Crystal; System; Method; Remark; Result
reaction C2* → 2 C* on Co/Si-terminated CoSi(100) precovered with 15.4 Si per nm²; 1.17 nm² cell; r²SCAN+rVV10//rev-vdW-DF2; "not checked against measurements; the surface itself rearranges; the slab's lower magnetic state isn't used"; reaction energy at infinite separation of the adsorbed species -0.81 eV
the reaction NO* → N* + O* on Si-terminated NiSi2(111); -; optB88-vdW//rev-vdW-DF2; "not checked against measurements; the surface itself rearranges"; reaction energy at infinite separation of the adsorbed species -1.36 eV
elementary step C₂H₅* + * → CH₃* + CH₂* on Si-terminated TaSi₂(101̄2); -; rev-vdW-DF2; "not checked against measurements; the surface itself rearranges"; reaction energy at infinite separation of the adsorbed species -0.07 eV
CH₃NH₂* → CH₃* + NH₂* on Cu(111); -; r²SCAN+rVV10//rev-vdW-DF2; not checked against measurements; reaction energy at infinite separation of the adsorbed species 0.40 eV
a-Si₃N₄ with an areal density of 4.3 per nm² for NH₂ and 4.3 per nm² for NH; reaction N-H* + RuCpEt(CO)2 → N-RuEt(CO)2* + CpH (RuCpEt(CO)2 = dicarbonyl(cyclopentadienyl)(ethyl)ruthenium), 1.16 nm² cell; HSE06-D3(BJ)//r²SCAN+rVV10; "not checked against measurements; its edge-sharing tetrahedra may be unusually reactive; one patch of a glass that a learned potential made; the slab has a lower form"; "adsorbed-product state energy with respect to the isolated reactants 0.32 eV; reaction energy including product desorption, relative to the separated reactants 1.01 eV; desorption energy of the gaseous by-product 0.70 eV"
HCO(ads) → CO(ads) + H(ads) on the W(110) surface; -; RPBE//rev-vdW-DF2; not checked against measurements; reaction energy at infinite separation of the adsorbed species -0.18 eV
amorphous Al2O3 with 7.2 OH per nm²; "reaction O-H* + MoO2Cl2 → O-MoO2Cl* + HCl at a full inhibitor layer of hexanethiol (bound by HexSH + OH* → C6H13S* + H2O; 4.5 per nm²), less one molecule per cell,, 1.11 nm² cell"; HSE06-D3(BJ)//r²SCAN+rVV10; "not checked against measurements; one patch of a glass that a learned potential made; the separated products may be too high; the slab has a lower form"; reaction energy including product desorption, relative to the separated reactants 0.18 eV
wurtzite CoO(0001) with 5.7 bridging OH per nm² (a model of cobalt's native oxide); reaction OH* + H2 → H* + H2O, 1.40 nm² cell; HSE06-D3(BJ)//r²SCAN+rVV10; not checked against measurements; "adsorbed-product state energy with respect to the isolated reactants 0.04 eV; reaction energy including product desorption, relative to the separated reactants 1.31 eV; overall energy change from isolated reactants to isolated products (with annealing of the surface) 0.97 eV; desorption energy of the gaseous by-product 1.27 eV"
MoO(OH)Cl₂(ads) → MoO₂Cl₂(ads) + H(ads) on the Mo(321) surface; -; RPBE//rev-vdW-DF2; this method puts whole depositions too far uphill; reaction energy at infinite separation of the adsorbed species -0.79 eV
pristine Ru(0001); "reaction HfI4 → HfI3* + I* at a full inhibitor layer of pyridine (bound by pyridine → pyridine*; 2.5 per nm²), 1.57 nm² cell"; optB88-vdW//r²SCAN+rVV10; "not checked against measurements; the inhibitors move aside, over an unknown barrier"; adsorbed-product state energy with respect to the isolated reactants -1.74 eV
CH₃I(ads) → CH₃(ads) + I(ads) on TiN(100) with mixed N/Ti termination; -; RPBE//rev-vdW-DF2; not checked against measurements; reaction energy at infinite separation of the adsorbed species -1.46 eV
reaction Ni(tmeda)Cl2* → NiCl2* + tmeda* on Ni-terminated δ-Ni2Si(100) (axes b < a < c); tmeda: tetramethylethylenediamine; r²SCAN+rVV10//rev-vdW-DF2; "this method puts whole depositions too far uphill; may be bound too weakly, as this method favours another spin"; reaction energy at infinite separation of the adsorbed species -1.70 eV
CH₃NCH₂CHN(CH₃)CH₃(ads) → CH₃NCH₂CHN(CH₂)CH₃(ads) + H(ads) on NiSi(111) with mixed Ni/Si termination; -; optB88-vdW//rev-vdW-DF2; not checked against measurements; reaction energy at infinite separation of the adsorbed species -0.15 eV
hydroxylated monoclinic ZrO₂(1̄11) with 4.5 bridging OH nm⁻²; reaction O-H* + Ru(EtCp)2 → O-Ru(EtCp)* + EtCpH (Ru(EtCp)2 = bis(ethylcyclopentadienyl)ruthenium), 1.33 nm² cell; r²SCAN+rVV10; not checked against measurements; "adsorbed-product state energy with respect to the isolated reactants 0.19 eV; reaction energy including product desorption, relative to the separated reactants 1.96 eV; overall energy change from isolated reactants to isolated products (with annealing of the surface) 1.25 eV; desorption energy of the gaseous by-product 1.77 eV"
α-AlF3(01-12) at its sixfold site; "ligand transfer F* + SiCl4 → Cl* + SiFCl3, which hands Cl to a top Al atom (originally bonded to 6 F; already with 1 Cl in place of as many F), 1.92 nm² cell"; r²SCAN+rVV10; "not checked against measurements; the product has a lower form"; "reaction energy at infinite separation of both reactants and products 1.68 eV; product desorption energy 1.28 eV"
methylated a-SiO₂ representing SiOCH, with surface densities of 2.8 nm⁻² for Si-CH₃ and 1.4 nm⁻² for OH; reaction aniline → NHPh* + H* (by N-H scission, opening one of the surface's Si-O bonds), 1.45 nm² cell; optB88-vdW//r²SCAN+rVV10; "not checked against measurements; one patch of a glass that a learned potential made; the slab may have a lower form"; adsorbed-product state energy with respect to the isolated reactants -0.53 eV
organosilicate glass (SiCOH) with 25% of the bridging O atoms replaced by CH₂ (Si₃₂C₁₆O₄₈H₃₂ supercell); reaction Si-O + HBr → Si-Br + H-O of one molecule with one Si-O bond, at one 1.62 Å bond picked for a low product, with the attacked Si bonded to 4 O, and the leaving O to 2 Si at an angle of 131° to the bond; r²SCAN+rVV10; "this method missed its lab check on reaction energies; the glass is a bond-switching model"; net reaction energy E_rxn (reference: molecule in vacuum and empty glass matrix, negative values favorable) -0.02 eV
LaAlO₃ in the amorphous state; reaction La-O + H2O → La-OH + H-O of one molecule with one La-O bond, mean over 3 typical bonds; r²SCAN+rVV10; "this method missed its lab check on reaction energies; a learned potential made the glass; the search is unsure in glasses with a metal; many such bonds gave no path; at some sites the attacked bond doesn't fully break; at some sites it includes a lasting rearrangement of the glass"; net reaction energy E_rxn (reference: molecule in vacuum and empty glass matrix, negative values favorable) -0.38 eV
the reaction CH3C* → CH2C* + H* on Si/Ti-terminated C54-TiSi2(131) (axes a < b < c); -; r²SCAN+rVV10//rev-vdW-DF2; not checked against measurements; reaction energy at infinite separation of the adsorbed species 0.20 eV
BPSG dielectric containing three boron and two phosphorus atoms per 14 silicon atoms (represented by Si₂₈B₆P₄O₇₅); reaction Si-O + H2 → Si-H + H-O of one molecule with one Si-O bond, at one 1.61 Å bond picked for a low transition state, with the attacked Si bonded to 4 O, and the leaving O to 2 Si at an angle of 149° to the bond; r²SCAN on r²SCAN+rVV10 geometries; "the same calculation in r2SCAN+rVV10 missed its lab check on reaction energies; the glass is a bond-switching model"; net reaction energy E_rxn (reference: molecule in vacuum and empty glass matrix, negative values favorable) 1.00 eV
Ta₃N₅ in the amorphous state; reaction Ta-N + HF → Ta-F + H-N of one molecule with one Ta-N bond, at one 1.91 Å bond picked for a low product, with the attacked Ta bonded to 4 N, and the leaving N to 3 Ta at angles of 109° and 133° to the bond; r²SCAN on r²SCAN+rVV10 geometries; "the same calculation in r2SCAN+rVV10 missed its lab check on reaction energies; a learned potential made the glass; other bonds change too; the search is unsure in glasses with a metal; the molecule splits at another bond first; the attacked bond doesn't fully break"; net reaction energy E_rxn (reference: molecule in vacuum and empty glass matrix, negative values favorable) -1.75 eV
bare (001) face of tetragonal-phase SrTiO₃, terminated by a TiO₂ plane; etch step SF4(g) → F (on 1 Ti) + SF3 (on 1 O and 1 Ti) (SF4 breaking its S-F bond), 1.21 nm² cell; RPBE//r²SCAN+rVV10; not checked against measurements; reaction energy from the separated reactants to the product -0.92 eV
amorphous HfO2 with 6.7 OH per nm²; reaction OH* + EtSH → SEt* + H2O (EtSH = ethanethiol), 1.19 nm² cell; HSE06-D3(BJ)//r²SCAN+rVV10; "not checked against measurements; one patch of a glass that a learned potential made"; "adsorbed-product state energy with respect to the isolated reactants -0.95 eV; reaction energy including product desorption, relative to the separated reactants -0.12 eV; overall energy change from isolated reactants to isolated products (with annealing of the surface) -0.20 eV; desorption energy of the gaseous by-product 0.83 eV"
reaction Al(acac)* → Al* + acac* on Al-terminated θ-CuAl2(001) precovered with 10.9 O per nm²; 1.46 nm² cell, acac: acetylacetonate; optB88-vdW//rev-vdW-DF2; "this method puts whole depositions too far uphill; the surface itself rearranges; the layer rearranges into a lower form than its reference; the layer has a lower arrangement that the search missed; may include a further rebuilding of the surface"; reaction energy at infinite separation of the adsorbed species -0.64 eV
Cl-covered Si(001)-2×1, strained by +3.0% in its plane; "reaction C (second layer) + Si (top layer) → C (top layer) + Si (second layer) (direct exchange between the top two layers; the two bonded atoms swap places directly, with no adatom or vacancy to help), 2.51 nm² cell"; rev-vdW-DF2//r²SCAN+rVV10; not checked against measurements; reaction energy 1.09 eV
hexagonal MoSi₂(101̄1) surface reaction Si₂H₆(ad) + Br(ad) → SiH₃SiH₂(ad) + HBr(ad) (Si termination); -; optB88-vdW//rev-vdW-DF2; "not checked against measurements; the surface itself rearranges; a bond is so stretched that an adsorbate may be little more than its pieces"; reaction energy at infinite separation of the adsorbed species 0.69 eV
SiH₄(a) + Br(a) → SiH₃(a) + HBr(a) on Mo₃Si(110) (Si-terminated); -; rev-vdW-DF2; not checked against measurements; reaction energy at infinite separation of the adsorbed species 1.11 eV
CH₃NHC(ads) → CH₃NC(ads) + H(ads) on the Ir(111) surface; -; optB88-vdW//rev-vdW-DF2; not checked against measurements; reaction energy at infinite separation of the adsorbed species 0.33 eV
fragmentation SiI₂CH₃(a) → CH₃(a) + SiI₂(a) on (210)-oriented TiSi with silicon termination (axis convention b < c < a); -; r²SCAN+rVV10//rev-vdW-DF2; "not checked against measurements; a bond is so stretched that an adsorbate may be little more than its pieces"; reaction energy at infinite separation of the adsorbed species 0.62 eV
AlClI₃(ads) → AlI₃(ads) + Cl(ads) on CoAl(110) with mixed Al/Co termination; -; optB88-vdW//rev-vdW-DF2; "this method puts whole depositions too far uphill; an adsorbate has partly split"; reaction energy at infinite separation of the adsorbed species -0.90 eV
cleavage of hydrogen from surface-bound CH₂C(CH₂)C(CH₂)CH₂, with CH₂C(CH)C(CH₂)CH₂ and H both staying adsorbed, on RuAl(100) terminated by aluminum; -; RPBE//rev-vdW-DF2; not checked against measurements; reaction energy at infinite separation of the adsorbed species 1.30 eV
pristine Pt(111); "reaction MoO2Cl2 → MoO2Cl* + Cl* at a full inhibitor layer of 3-hexyne (bound by hexyne → C6H9* + ½ H2; 3.0 per nm²), less one molecule per cell,, 1.67 nm² cell"; rev-vdW-DF2//r²SCAN+rVV10; not checked against measurements; adsorbed-product state energy with respect to the isolated reactants -1.13 eV